Calculated properties

According to PBE0-D3(BJ), gaseous AuCl(vtms) (vtms: vinyltrimethylsilane) has a Au-Cl distance (centre to ligand) of 2.240 Å, a shortest Au-C distance (centre to ligand) of 2.145 Å, a longest Au-C distance (centre to ligand) of 2.154 Å, an intrinsic atomic orbital charge on the central Au of 0.58 e and a Bader charge on the central Au of 0.34 e.
At the PBE0-D3(BJ) level, gaseous AuCl(C2H4) shows a Au-Cl distance (centre to ligand) of 2.237 Å, a Au-C distance (centre to ligand) of 2.140 Å, an intrinsic atomic orbital charge on the central Au of 0.59 e and a Bader charge on the central Au of 0.34 e.
According to ωB97X-D3(BJ), gaseous AuCl⁺ (doublet, cation of: gold monochloride) has a Au-Cl distance of 2.241 Å.
At the ωB97X-D3(BJ) level, gaseous AuCl(PMe3) (name: chloro(trimethylphosphine)gold) shows a Au-Cl distance of 2.277 Å, a Au-P distance of 2.230 Å and a Cl-Au-P angle of 180 degrees.
According to PBE0-D3(BJ), gaseous AuCl(N2) has a Au-Cl distance (centre to ligand) of 2.202 Å, a Au-N distance (centre to ligand) of 1.949 Å, an intrinsic atomic orbital charge on the central Au of 0.49 e and a Bader charge on the central Au of 0.46 e.
According to ωB97X-D3(BJ), gaseous AuCl2⁺ (triplet, cation of: gold dichloride) (remark: a ground state's spin is unsure) has a Au-Cl distance (center to ligand) of 2.203 Å and a Cl-Au-Cl angle of 180 degrees.
According to ωB97X-D3(BJ), gaseous AuCl(CNMe)⁻ (doublet, anion of: chloro(methyl isocyanide)gold) has a Au-Cl distance of 2.338 Å, a Au-C distance (center to ligand) of 1.984 Å and a C-Au-Cl angle of 177 degrees.